First-principles data

Ga4In4SeTe7 in Pm, neutral Se-on-Ga antisite defect (Se_Ga) (site 3 of 4), 32 atoms/cell by r²SCAN+D3(BJ) -> mean outward NN displacement Δr around the defect 0.225 Å, maximum host-atom displacement Δr_max 0.638 Å
SnHfS2Te2 in P-3m1, neutral Sn-on-Te antisite defect (Sn_Te), 24 atoms/cell by rVV10 -> mean outward NN displacement Δr around the defect 0.017 Å, maximum host-atom displacement Δr_max 0.245 Å
TaSrNO2 in Pm, neutral vacant O site (Va_O) (site 2 of 6), 30 atoms/cell by DFT (r2SCAN) -> mean outward NN displacement Δr around the defect -0.050 Å, maximum host-atom displacement Δr_max 0.201 Å
Mo6PtGa in Pm-3, neutral Ga-on-Mo antisite, 32-atom cell by DFT (r2SCAN) -> mean outward NN displacement Δr around the defect 0.019 Å, maximum host-atom displacement Δr_max 0.058 Å
MgCaGe in P31m, neutral vacant Mg site (Va_Mg), 27 atoms/cell by DFT (r2SCAN) -> mean outward NN displacement Δr around the defect -0.023 Å, maximum host-atom displacement Δr_max 0.207 Å
Ba2Cu2HfS5 in C2/m, neutral S vacancy (next to 2 Cu), 30-atom cell by DFT (r2SCAN) -> mean outward NN displacement Δr around the defect 0.128 Å, maximum host-atom displacement Δr_max 0.136 Å
Ir5Ti in Cmmm, neutral vacant Ti site (Va_Ti), 36 atoms/cell by DFT (r2SCAN) -> mean outward NN displacement Δr around the defect -0.006 Å, maximum host-atom displacement Δr_max 0.060 Å
Hf2TiN2O3 in Amm2, neutral O vacancy (site 1 of 4), 48-atom cell by DFT (PBEsol) -> mean outward NN displacement Δr around the defect 0.010 Å, maximum host-atom displacement Δr_max 0.045 Å
AlMg3B8 in P6/mmm, neutral Mg-on-Al antisite defect (Mg_Al), 48 atoms/cell by DFT (r2SCAN) -> mean outward NN displacement Δr around the defect 0.026 Å, maximum host-atom displacement Δr_max 0.041 Å
C15 Ru2Pu, neutral Ru-on-Pu antisite defect (Ru_Pu), 24 atoms/cell by DFT (PBEsol) (remark: doubtful) -> mean outward NN displacement Δr around the defect -0.077 Å, maximum host-atom displacement Δr_max 0.099 Å
Co3Si in Fm-3m, neutral vacant Si site (Va_Si), 32 atoms/cell by DFT (PBEsol) -> mean outward NN displacement Δr around the defect -0.009 Å, maximum host-atom displacement Δr_max 0.059 Å
Sn2Ni3Pd3 in Pmmm, neutral Ni-on-Pd antisite defect (Ni_Pd) (next to 4 Ni, 4 Pd and 4 Sn), 32 atoms/cell by DFT (r2SCAN) -> mean outward NN displacement Δr around the defect -0.044 Å, maximum host-atom displacement Δr_max 0.050 Å